First-principles data

compound  case  theory  remark  lg(k/s⁻¹) for the reaction starting from the adsorbed state, 250 °C
SiOCH, modeled as methylated amorphous SiO2 with 2.8 Si-CH3 and 1.4 OH per nm²  reaction C-H* + RuO4 → C-(RuO4·H)* at a full inhibitor layer of bis(dimethylamino)dimethylsilane (bound by SiMe2(NMe2)2 + H* → SiC4H12N* + C2H7N; 0.7 per nm²), cell footprint 1.45 nm², gas pressure set to 10 Pa  transition-state theory on rev-vdW-DF2//r²SCAN+rVV10  not checked against measurements; one patch of a glass that a learned potential made; the slab may have a lower form; with estimated vibrations  0.1
amorphous Si3N4 film surface with NH2 and NH site densities of 4.3 and 4.3 nm⁻², respectively  reaction [C2H3O2]* + HfCp(OMe)3 → OMe* + [C2H3O2]Hf(C5H5)(OMe)2 (HfCp(OMe)3 = (cyclopentadienyl)trimethoxohafnium) at a full inhibitor layer of acetic acid (bound by AcOH + NH2* → C2H3O2* + NH3; 4.3 per nm²), cell footprint 1.16 nm², gas pressure set to 10 Pa  transition-state theory on HSE06-D3(BJ)//r²SCAN+rVV10  not checked against measurements; a higher saddle may lie on the way; from a constrained structure, not a true saddle; its edge-sharing tetrahedra may be unusually reactive; one patch of a glass that a learned potential made; the slab has a lower form; with estimated vibrations  -1.1